DFT results

crystal, space group, theory, remark, result
Sn3TiTe7S, "Pm, monoclinic", rVV10, -, volume 32 Å³/atom
SiGe, "P3m1, trigonal", r²SCAN, -, energy of formation 0.0 eV/atom
PbCaF4, "P4/mmm, tetragonal", LDA, -, volume 14 Å³/atom
SrCd2O3, Immm, HSE06, doubtful: it includes the strain energy of another functional's geometry, energy of formation -1.6 eV/atom
IrCoSb2Te2, "P21, monoclinic", HSE06, -, energy of formation -0.4 eV/atom
ZnHgCdS3, "Pmm2, orthorhombic", PET-OMat-S (machine-learned potential), -, lowest optical phonon at the zone centre (negative if imaginary) 26.78 cm⁻¹; mean lattice thermal conductivity at 300 K 2.014 W/(m K); mean lattice thermal conductivity at 300 K with a single isotope of each element 2.043 W/(m K)
ScSb3Se3Te3, "Pm, monoclinic", BEEF-vdW, -, energy of formation -0.5 eV/atom
Sn2CuPd2, "P-3m1, trigonal", PET-OMat-S (machine-learned potential), -, energy of formation -0.3 eV/atom